Calculated properties

r2SCAN molecular dynamics run on a-Si₂N₂O (NH₂: 1.7 nm⁻², OH: 3.4 nm⁻², NH: 3.4 nm⁻²), recoil ejection of Si(NH2) from the surface, outward-normal kick to Si(NH₂) (2× Si-O, 1× Si-N surface bonds, Si at −2.33 Å relative to the highest atom), 1.18 nm² cell area, 0 K, one trajectory, 21.56 eV recoil (remark: a learned potential made the glass) finished: out-of-plane translational kinetic energy of the Si(NH₂) group at time 5.59 fs = 18.52 eV, out-of-plane translational kinetic energy of the Si(NH₂) group at time 11.47 fs = 12.84 eV, out-of-plane translational kinetic energy of the Si(NH₂) group at time 19.14 fs = 8.14 eV, out-of-plane translational kinetic energy of the Si(NH₂) group at time 29.23 fs = 5.40 eV, out-of-plane translational kinetic energy of the Si(NH₂) group at time 39.73 fs = 4.19 eV, out-of-plane translational kinetic energy of the Si(NH₂) group at time 51.73 fs = 3.28 eV